Task: estimate the DFT (r2SCAN) result for the (10-10) surface plane of GaY2Te in R-3m (9.3-Å-thick slab).
Answer: γ_surf 1.13 J m-2

Task: estimate the DFT (PBEsol) result for the (10-10) surface plane of ZrPo in P63/mmc (13.0-Å-thick slab).
Answer: γ_surf 0.70 J m-2

Q: What does DFT (r2SCAN) give for the (010) surface of HfTiNiSi3 in Amm2 (3.7 Å film) (remark: doubtful: it includes the strain energy of another functional's geometry)?
A: The γ_surf is 1.58 J m-2.

Q: What does r2SCAN+rVV10 give for the (11-20) surface plane of ZnVSrF6 in P312 (5.4-Å-thick slab) (remark: doubtful: it includes the strain energy of another functional's geometry)?
A: The γ_surf is 0.71 J m-2.

Q: What does r2SCAN+SOC give for the (001) surface of CrAl4 in I4/m (10.3 Å film) (remark: doubtful: it includes the strain energy of another functional's geometry)?
A: The γ_surf is 1.44 J m-2.

Task: estimate the r2SCAN+D3(BJ)-ATM result for the (010) surface plane of GaIn2P2As in Cm (4.1-Å-thick slab).
Answer: γ_surf 0.65 J m-2

Q: What does DFT (LDA) give for the (10-10) surface plane of Ru2Cr in P63/mmc (10.7-Å-thick slab) (remark: doubtful: it includes the strain energy of another functional's geometry)?
A: The γ_surf is 3.54 J m-2.

Q: What does PET-OMat-S (machine-learned potential) give for the (10-11) surface plane of HfPbO3 in R-3 (13.9-Å-thick slab)?
A: The γ_surf is 0.82 J m-2.

Q: What does HSEsol+SOC give for the (010) surface plane of W3HfC4 in C2/m (6.2-Å-thick slab) (remark: doubtful: it includes the strain energy of another functional's geometry)?
A: The γ_surf is 3.18 J m-2.

Task: estimate the r2SCAN+rVV10 result for the (100) surface of Hf3CoGa3 in C2/m (9.3 Å film).
Answer: γ_surf 2.27 J m-2

Q: What does DFT (PBEsol) give for the (001) surface plane of Ti6C2O in P42/mnm (9.2-Å-thick slab)?
A: The γ_surf is 3.34 J m-2.

Q: What does DFT (r2SCAN) give for the (10-10) surface of Mg3Pd2Ag3 in P-62m (12.6 Å film)?
A: The γ_surf is 1.26 J m-2.

Q: What does HSE12 give for the (10-10) surface plane of GaHf2N in P63/mmc (11.0-Å-thick slab) (remark: doubtful: it includes the strain energy of another functional's geometry)?
A: The γ_surf is 2.54 J m-2.

Q: What does HSEsol give for the (110) surface plane of AgY5 in P4/mmm (5.0-Å-thick slab) (remark: doubtful: it includes the strain energy of another functional's geometry)?
A: The γ_surf is 0.93 J m-2.

Task: estimate the DFT (LDA) result for the (110) surface plane of CoPd2K2S4 in Fmmm (10.5-Å-thick slab) (remark: doubtful: it includes the strain energy of another functional's geometry).
Answer: γ_surf 0.94 J m-2

Q: What does DFT (PBEsol) give for the (010) surface plane of RhZrAs in Pnma (5.9-Å-thick slab)?
A: The γ_surf is 2.19 J m-2.

Task: estimate the MACE-MPA-0 (machine-learned potential) result for the (001) surface of Pb4CdS5 in Immm (10.3 Å film).
Answer: γ_surf 0.45 J m-2

Task: estimate the hybrid DFT (HSE06) result for the (010) surface plane of Ge2Bi2Se5 in Cm (8.6-Å-thick slab) (remark: doubtful: it includes the strain energy of another functional's geometry).
Answer: γ_surf 0.18 J m-2

Q: What does DFT (LDA) give for the (100) surface plane of WTa10 in C2/m (17.5-Å-thick slab) (remark: doubtful: it includes the strain energy of another functional's geometry)?
A: The γ_surf is 3.06 J m-2.

Task: estimate the DFT (PBEsol) result for the (10-10) surface plane of Ni3Ti3GeSi2 in P-62m (10.5-Å-thick slab).
Answer: γ_surf 2.89 J m-2

Q: What does DFT (PBEsol) give for the (10-11) surface plane of V4C3 in R-3m (12.5-Å-thick slab)?
A: The γ_surf is 3.81 J m-2.

Q: What does HSE12 give for the (11-20) surface plane of SnIn in P-6m2 (19.4-Å-thick slab) (remark: doubtful: it includes the strain energy of another functional's geometry)?
A: The γ_surf is 0.44 J m-2.

Q: What does hybrid DFT (HSE06) give for the (10-10) surface of Sc3Ga4Ge2 in P-62m (11.9 Å film) (remark: doubtful: it includes the strain energy of another functional's geometry)?
A: The γ_surf is 0.93 J m-2.

Task: estimate the hybrid DFT (HSE06) result for the (010) surface plane of Cu2MgSiSe3Te in Cm (12.2-Å-thick slab).
Answer: γ_surf 0.46 J m-2